{"formula": "uncoated wurtzite-phase ZnO (10-10)", "case": "ordered monolayer of the alcohol C4H10O (R-OH → RO* + H*, R = butyl, H* on a surface anion), 2.98 molecules per nm², 1 per cell", "xc": "BEEF-vdW on rev-vdW-DF2 geometries", "remark": "this kind of calculation missed its lab check; such changes were mostly too negative", "change in work function on coating (the step in the vacuum level, with no band bending) [eV]": -0.40}
{"formula": "cubic ZnS (F-43m) doped with Cl on 3.12% of the S sites (8.0×10²⁰ cm⁻³)", "case": "periodic array of neutral dopants, at the undoped r2SCAN lattice, no spin-orbit coupling", "xc": "TASK on r2SCAN geometries", "remark": "not checked against measurements", "band velocity relative to the undoped band's (corrected for the array's band folding, at the Fermi surface)": 0.97, "spectral weight kept by the unfolded band (at the Fermi surface) [%]": 90, "share of the band on Cl (at the Fermi surface) [%]": 3.5, "share of the band on the replaced atom before doping (at the Fermi surface) [%]": 1.7}
{"formula": "amorphous In-Ga oxide (In:Ga = 2:1)", "case": "In atom (bonded to 5 O; to 6 O without the defect; 3.84 Å from the defect) at interstitial H (charge -1; as a hydroxyl; nearest metals In at 2.4 Å, In at 2.5 Å, In at 2.5 Å, In at 2.9 Å and Ga at 3.2 Å)", "xc": "DFT (r2SCAN)", "remark": "not checked against measurements; a learned potential made the glass; it may ionize in a larger cell; metals trap two of the electrons, and in HSE06 such forms are almost never as stable as charge +1; includes a lasting rearrangement of the glass; without the cell's charged background, about 0.2 eV higher per unit of positive charge; with the core hole its sign may differ", "initial-state In 1s binding-energy shift (relative to its element's mean in the defect-free film) [eV]": 0.25, "initial-state In 1s binding-energy shift (relative to the same atom without the defect) [eV]": 0.18}
{"formula": "bare InAs(110)", "case": "etch step (*AsH)(*Cl)InCl2 → the surface without it + InCl3(g) (InCl3 leaving; once the site has reacted with 3 HCl), 1.57 nm² cell", "xc": "HSE06-D3(BJ)//r2SCAN+rVV10", "remark": "not checked against measurements; it's only for a move to another site", "reaction energy (to the adsorbed products, before desorption) [eV]": 0.00}
{"formula": "cubic Y2O3", "sg": "Ia-3", "case": "N-on-O substitution (N_O), net spin 2 μB at charge +3 and 1 μB at charge +2", "xc": "DD-r2SCAN", "remark": "it has rearranged away from the named sites; one charge is never the lowest (negative U); the host also self-traps holes; such values missed their lab check", "vertical emission energy if radiative (hole capture at charge +2) [eV]": 0.49, "vertical photoionization energy (hole release from charge +3) [eV]": 3.27}
{"formula": "(0001)-oriented GaN with −3.0% in-plane lattice strain and an otherwise H-covered surface", "case": "reaction NH3(g) + CH3* → NH2* + CH4(g) (exchange with a surface group; the molecule's H atom bonds to the surface group's C atom, and the rest of the molecule stays on the surface) at a surface Ga atom, H on three top atoms in four, a neighbouring Ga bears H, 0.99 nm² cell", "xc": "r2SCAN+rVV10", "zero-point correction to the activation barrier (from the adsorbed state) [eV]": -0.17, "zero-point correction to the transition-state energy (relative to the separated reactants) [eV]": -0.02, "zero-point correction to the adsorption energy before reaction [eV]": 0.15, "zero-point correction to the reaction energy (from the separated reactants to the separated products) [eV]": 0.04}
{"formula": "4H-SiC", "sg": "P63mc", "case": "C on Si's site next to a vacancy of Si, on the hexagonal site of Si and the hexagonal site of Si, net spin 1 μB at charge +1 and 0 μB at charge 0", "xc": "HSE06 + one-dimensional multiphonon theory", "remark": "the same atoms are lower as another defect; may be a broken-symmetry spin state; the spin is unsure; the carrier changes its orbital on the way; near or past the s-wave limit, so it only shows fast capture; such values missed their lab check badly, and real capture can be far faster", "direct multiphonon capture cross-section at 300 K (hole capture at charge 0) [cm²]": 4.7e-14, "direct multiphonon capture cross-section at 150 K (hole capture at charge 0) [cm²]": 6.9e-14, "direct multiphonon capture cross-section at 450 K (hole capture at charge 0) [cm²]": 3.6e-14, "direct multiphonon capture coefficient at 300 K (hole capture at charge 0) [cm³/s]": 4.3e-07, "activation energy of the capture cross-section near 300 K (hole capture at charge 0) [eV]": -0.02}
{"formula": "beta-Ga2O3", "case": "C-on-O substitution next to a missing O atom (C_O–v_O), on the O site with 3 Ga neighbours at a mean 1.91 Å and the O site with 4 Ga neighbours at a mean 2.01 Å, net spin 1 μB at charge +1 and 0 μB at charge 0, in a metastable form at charge +1", "xc": "HISS + one-dimensional multiphonon theory with HSE06 coupling", "remark": "one charge is never the lowest (negative U); the host also self-traps holes; from an extrapolated curve; such values missed their lab check badly, and real capture can be far faster", "direct multiphonon capture cross-section at 300 K (hole capture at charge 0) [cm²]": 1e-21}